With MACE-MPA-0 (machine-learned potential), we obtain for CoCu₂Mo in Cmcm a bulk modulus B of 193 GPa.
With DFT (PBEsol), we obtain for Mo2WAl in P4/mmm a bulk modulus B of 234 GPa.
Calculations on MoCoSi in Pnma with r2SCAN meta-GGA yield a bulk modulus B of 262 GPa.
Calculations on CaInRhSn in Cmc2₁ (at 2 GPa) with DFT (PBEsol) yield a bulk modulus B of 88 GPa.
With rev-vdW-DF2, we obtain for Hf₂PtS₆ in R3̄ (on the lattice of Hf2PtSe6) a bulk modulus B of 14 GPa.
Calculations on CoMo in Pnma with r2SCAN meta-GGA yield a bulk modulus B of 273 GPa.
With vdW-DF2, we obtain for Al₂Ru in Cmcm a bulk modulus B of 142 GPa.
Calculations on Na3ClBr2 in P-3m1 with DFT-LDA yield a bulk modulus B of 28 GPa.
Calculations on AuAlSiSe4 in I-4 with SevenNet-0 (machine-learned potential) yield a bulk modulus B of 34 GPa.
Calculations on Ga₂Pt₂Sn in P3̄m1 with HSE12 yield a bulk modulus B of 141 GPa.
With SevenNet-l3i5+D3(BJ) (machine-learned potential), we obtain for Sr2SiPtO6 in I4/m a bulk modulus B of 183 GPa.
Calculations on GaIn₄P₄Sb in Imm2 with DFT (PBEsol) yield a bulk modulus B of 63 GPa.
With rVV10, we obtain for Pb₂S₈TiV in P3̄m1 a bulk modulus B of 39 GPa.
With HSE06 hybrid DFT, we obtain for CuF₆Rb in R3̄ (on the lattice of CsCuF6) a bulk modulus B of 5 GPa.
Calculations on Ag₃Pt₂ in R3̄m with SevenNet-l3i5 (machine-learned potential) yield a bulk modulus B of 143 GPa.
With r2SCAN meta-GGA, we obtain for AgC₂Cs in P4₂/mmc a bulk modulus B of 24 GPa.